Calculated properties

Calculations on GaN (P63mc) with Zr on 6.25% of the Ga sites (2.7×10²¹ cm⁻³) (periodic array of neutral dopants, at the undoped r2SCAN lattice, no spin-orbit coupling) with DFT (r2SCAN) (remark: not checked against measurements; dopant states pin the Fermi level, so the carrier count is an estimate) yield an average energy of the next-to-lowest minority-spin Zr d band within the conduction band, from the valence band edge of 4.67 eV, an energy of the bottom of the second-lowest minority-spin zirconium d level in the conduction band above the valence-band maximum of 4.09 eV, an E$_{top}$ of the second-lowest minority-spin Zr-d resonance in the conduction band, relative to the valence-band maximum of 5.57 eV, a filling of the second-lowest minority-spin Zr d level in the conduction band of 0.0 % and a localisation on Zr of the next-to-lowest minority-spin Zr d level in the conduction band of 49 %.